Within PBEsol, BaSrZnAs2 (P3m1) is found to have an elastic stiffness c44 of 28.45 GPa.